fcc aluminum, substitutional Ir
functional: r2SCAN
remark: the same calculation in PBEsol missed its lab check
V_rel: -7.8 Å3
slope of the defect formation energy versus biaxial strain in the (111) plane (tensile positive): 53 meV/%
slope of defect formation energy vs. axial tensile strain, uniaxial stress in the [100] direction: 15 meV/%

InGaZnO4 quenched into the amorphous state at 3 K ps⁻¹, Zn atom (bonded to 5 O; 2.48 Å from the defect) at interstitial H (charge +1; as a hydroxyl; nearest metals Zn at 2.5 Å, Zn at 2.6 Å, In at 2.7 Å, Zn at 2.9 Å and Zn at 3.0 Å)
functional: r2SCAN
remark: not checked against measurements; a learned potential made the glass; without the cell's charged background, about 0.2 eV higher per unit of positive charge; with the core hole its sign may differ
Zn 1s binding energy shift without final-state effects, relative to the Zn average in the defect-free film: -0.03 eV
initial-state chemical shift of the Zn 1s XPS binding energy from the same atom's defect-free value: -0.12 eV

zinc-blende indium phosphide, Ge-for-P substitution, charge state -1, free-carrier scattering neglected, defect concentration 1 × 10²⁰ cm⁻³
functional: PBEsol (partly with r2SCAN force constants) + T-matrix and Boltzmann transport
remark: the same calculation in r2SCAN missed its lab check on dopants that give free carriers; the defect's scattering is probably a little low
thermal conductivity (lattice part, 200 K): 43.1 W m⁻¹ K⁻¹
thermal conductivity (lattice part, 400 K): 21.8 W m⁻¹ K⁻¹
thermal conductivity (lattice part, 600 K): 13.9 W m⁻¹ K⁻¹

(101)-oriented α-cristobalite SiO2 with a single-silanol surface concentration of 4.9 × 10¹⁴ cm⁻², O atom (in a molecule with no bond to the surface; bonded to H and P; donating an H bond to O; one of 2 alike) of intact adsorbed BuPO3H2, adsorbed at a surface density of 0.61 × 10¹⁴ per cm²
functional: r2SCAN ΔSCF on r2SCAN+rVV10 geometries
remark: its lab check passed, but had no case like this
O 1s XPS peak position on a binding-energy scale zeroed at the adsorbate-free surface's vacuum level and calibrated with one measured line: 538.67 eV
ΔEB(O 1s) relative to the substrate line: 0.70 eV
initial-state O 1s chemical shift referenced to the substrate signal: 0.37 eV
O 1s final-state shift vs. the substrate line: 0.33 eV